Q: What does DFT (LDA) give for zirconium germanate (ZrGeO4) (I41/amd, tetragonal) (biaxially strained by +1% in the (001) plane)?
A: The theoretical band gap is 4.30 eV.

Task: estimate the MACE-MPA-0 (machine-learned potential) result for Ba2Au3Ga (Pmm2, orthorhombic).
Answer: formation energy -0.69 eV/atom